Within r2SCAN meta-GGA, SrNiCu3 in Cmcm is found to have a formation energy per atom of 0.04 eV/atom.
Within r2SCAN meta-GGA, LaMg3Pd2 in C2/m is found to have an Im ε_inter at ħω = 0.5 eV of 111, an Im ε_inter at ħω = 0.75 eV of 68, an Im ε_inter at ħω = 1 eV of 46, an Im ε_inter at ħω = 1.25 eV of 30, an Im ε_inter at ħω = 1.5 eV of 19 and an Im ε_inter at ħω = 2 eV of 11.